Simulation summary

| Compound | System | Method | Remark | ¹⁷O quadrupolar coupling constant C_Q [MHz] | Electric-field-gradient (EFG) asymmetry η |
|---|---|---|---|---|---|
| amorphous InGaZnO4 | O atom (neighbours Ga at 1.79 Å (which has 4 O), Ga at 1.80 Å (4 O); 2.88 Å from the defect) at an O vacancy holding one H (charge -1; as H on metal; the missing O was bonded to 1 In, 1 Ga and 1 Zn; nearest metals Zn at 2.0 Å, In at 2.1 Å, Ga at 2.2 Å, Ga at 2.6 Å and Ga at 2.9 Å) | HSE06 on r2SCAN geometries | such values missed their lab check; a learned potential made the glass; it may ionize in a larger cell; metals trap two of the electrons, and in HSE06 such forms are almost never as stable as charge +1 | -5.72 | 0.86 |